Computed values

Crystal	Symmetry	System	Method	Remark	Formation energy E_f [eV]
rhombohedral AgRuF6	No. 148	neutral Ag_i center, relative to the pure elements, supercell of 32 atoms	AM05	-	0.57
trigonal ordered WS0.25Te1.75	No. 156	neutral S_Te center (site 1 of 7), relative to the pure elements, supercell of 36 atoms	rVV10	-	-1.26
rhombohedral Ge4Si7C	No. 146	neutral V_Si center (site 3 of 5), relative to the pure elements, supercell of 24 atoms	rev-vdW-DF2	doubtful: it includes the strain energy of another functional's geometry	1.38
tetragonal Pd2CaGeSi	No. 129	neutral Pd_Ca center, relative to the pure elements, supercell of 30 atoms	r2SCAN	-	2.51